Relaxed structures from a DFT study of SiIN(CH3)2 adsorbed on Si/Ti-terminated C54-TiSi2(131) (axes a < b < c)

They can include metastable forms and reference structures, such as a clean host or a free molecule. Learned potentials proposed many of the starting structures, and made any amorphous part.

A slab (C2H6INSi49Ti24), relaxed in rev-vdW-DF2 with the first 36 atoms held:
83
Lattice="11.2998 0 0 -0.3276 9.7828 0 0 0 25" pbc="T T F"
Ti 2.534 0.134 6.02
Si -0.004 1.211 6
Si 8.731 2.317 6.04
Ti 6.192 3.394 6.02
Si 3.653 4.472 6
Si 1.088 5.578 6.04
Ti 9.849 6.655 6.02
Si 7.311 7.733 6
Si 4.746 8.839 6.04
Si 6.667 0.95 6.575
Si 4.103 2.057 6.615
Ti 1.564 3.134 6.596
Si 10.325 4.211 6.575
Si 7.76 5.317 6.615
Ti 5.221 6.395 6.596
Si 2.682 7.472 6.575
Si 0.117 8.578 6.615
Ti 8.879 9.656 6.596
Si 4.083 0.167 8.302
Si 1.518 1.274 8.342
Ti 10.279 2.351 8.322
Si 7.74 3.428 8.302
Si 5.175 4.535 8.342
Ti 2.636 5.612 8.322
Si 0.098 6.689 8.302
Si 8.832 7.796 8.342
Ti 6.294 8.873 8.322
Si 8.189 1.013 8.918
Ti 5.651 2.09 8.898
Si 3.112 3.168 8.878
Si 0.547 4.274 8.918
Ti 9.308 5.351 8.898
Si 6.769 6.428 8.878
Si 4.204 7.535 8.918
Ti 1.666 8.612 8.898
Si 10.427 9.69 8.878
Si 0.508 2.392 10.642
Si 4.199 5.635 10.599
Si 1.647 6.729 10.609
Si 7.807 8.914 10.587
Si 5.583 0.267 10.692
Ti 3.045 1.337 10.663
Si 9.266 3.522 10.704
Ti 6.705 4.592 10.659
Ti 10.376 7.838 10.692
Ti 9.72 1.037 11.249
Si 7.223 2.155 11.189
Ti 2.118 4.282 11.172
Si 10.878 5.395 11.233
Ti 5.736 7.566 11.213
Si 3.236 8.672 11.178
Si 4.615 3.253 11.27
Si 8.26 6.535 11.28
Si 0.631 9.774 11.3
Ti 3.191 6.765 12.826
Si 0.768 7.725 12.825
Ti 7.095 0.28 12.884
Si 4.632 1.275 12.931
Si 8.26 4.597 12.854
Si 9.113 8.913 12.855
Si 1.954 2.481 13.017
Ti 10.746 3.626 13.044
Si 5.66 5.714 12.969
Si 11.184 1.106 13.452
Si 8.631 2.171 13.511
Ti 6.176 3.257 13.457
Si 3.636 4.278 13.485
Si 1.258 5.309 13.481
Si 4.706 8.642 13.508
Ti 9.894 6.578 13.587
Si 7.145 7.593 13.585
Ti 2.156 9.726 13.567
Si -0.218 8.86 14.714
N 1.405 9.296 15.589
H 1.977 7.248 15.71
I 10.021 4.791 15.76
H 1.186 1.54 15.974
C 1.997 8.156 16.328
C 1.687 0.7 16.475
H 3.046 8.38 16.581
H 2.714 1.005 16.736
H 1.432 7.965 17.258
H 1.141 0.469 17.407
